Computed values

Compound; System; Functional; Remark; Result
clean tungsten (110) surface; "reaction [C4H12NSi]* + Hf(NMe2)4 → NMe2* + [C4H12NSi]Hf(NMe2)3* (Hf(NMe2)4 = tetrakis(dimethylamido)hafnium) at a full inhibitor layer of bis(dimethylamino)dimethylsilane (bound by SiMe2(NMe2)2 → SiC4H12N* + C2H6N*; 1.3 per nm²), A = 1.48 nm² per cell"; r²SCAN+rVV10; "not checked against measurements; from a constrained structure, not a true saddle"; "transition-state energy referenced to the reactants at infinite separation 2.26 eV; activation barrier from the adsorbed state 3.03 eV"
clean ruthenium (0001) surface; "reaction Hf(NEtMe)4 → C12H31HfN4* + H* (by C-H scission; Hf(NEtMe)4 = tetrakis(ethylmethylamido)hafnium) at a full inhibitor layer of (dimethylamino)trimethylsilane (bound by SiMe3(NMe2) → SiC5H14N* + ½ H2; 1.9 per nm²), less one molecule per cell,, A = 1.57 nm² per cell"; r²SCAN+rVV10; "not checked against measurements; an unconfirmed saddle; the inhibitors move aside, over an unknown barrier"; "transition-state energy referenced to the reactants at infinite separation -2.38 eV; activation barrier from the adsorbed state 0.45 eV; TS energy on the inhibited surface relative to that on the uninhibited surface, each at its best site 1.08 eV"
amorphous SiO₂ with 4.1 OH/nm²; "reaction Ru(tmm)(CO)3 → Ru(tmm)(CO)2* + CO (Ru(tmm)(CO)3 = tricarbonyl(trimethylenemethane)ruthenium) at a full inhibitor layer of trimethoxy(phenyl)silane (bound by SiPh(OMe)3 + H* → SiC8H11O2* + CH4O; 2.1 per nm²), A = 1.45 nm² per cell"; optB88-vdW//r²SCAN+rVV10; "not checked against measurements; one patch of a glass that a learned potential made; the slab has a lower form"; "transition-state energy referenced to the reactants at infinite separation 1.60 eV; activation barrier from the adsorbed state 2.45 eV; TS energy on the inhibited surface relative to that on the uninhibited surface, each at its best site 0.90 eV; ΔE, separated reactants → adsorbed products 1.26 eV; net reaction energy with reactants and products at infinite separation 1.50 eV"
amorphous Al₂O₃ with 7.2 OH/nm²; "reaction O-H* + MoO2Cl2 → O-MoO2Cl* + HCl at a full inhibitor layer of CF3C2H4SH (bound by CF3C2H4SH + OH* → C3H4SF3* + H2O; 2.7 per nm²), less one molecule per cell,, A = 1.11 nm² per cell"; rev-vdW-DF2//r²SCAN+rVV10; "not checked against measurements; from a constrained structure, not a true saddle; one patch of a glass that a learned potential made; the slab has a lower form"; "transition-state energy referenced to the reactants at infinite separation 0.08 eV; activation barrier from the adsorbed state 1.24 eV"
NH₂/NH-terminated amorphous Si₃N₄ (4.3 NH₂/nm², 4.3 NH/nm²); "reaction N-H* + Hf(NO3)4 → N-Hf(NO3)3* + HNO3 at a full inhibitor layer of acetic acid (bound by AcOH + NH2* → C2H3O2* + NH3; 4.3 per nm²), less one molecule per cell,, A = 1.16 nm² per cell"; rev-vdW-DF2//r²SCAN+rVV10; "not checked against measurements; its edge-sharing tetrahedra may be unusually reactive; one patch of a glass that a learned potential made; the slab has a lower form"; "transition-state energy referenced to the reactants at infinite separation 0.20 eV; activation barrier from the adsorbed state 1.27 eV; TS energy on the inhibited surface relative to that on the uninhibited surface, each at its best site 0.76 eV; ΔE, separated reactants → adsorbed products -0.59 eV; net reaction energy with reactants and products at infinite separation -0.10 eV"
hydroxylated monoclinic HfO2(-111), with 2.3 terminal OH and 2.3 bridging OH per nm²; reaction Mo(CO)6 → Mo(CO)5* + CO (neutral ligand's displacement), 1.31 nm² cell; r²SCAN+rVV10; "not checked against measurements; the barrier may be largely the molecule's release from another site"; "apparent barrier referenced to separated reactants 0.23 eV; reverse reaction barrier relative to the adsorbed product state 0.82 eV"